Calculated properties

[HSE06 on r2SCAN geometries] a-InGaZnO4 at a low density of 4.75 g/cm³, In atom (bonded to 6 O at 2.13 to 2.43 Å), sample 3, generated by quenching, no defect introduced (remark: such values missed their lab check, which had only other elements; a learned potential made the glass; the sign means little, as η is near 1): C_Q (e²qQ/h) of ¹¹⁵In = 101 MHz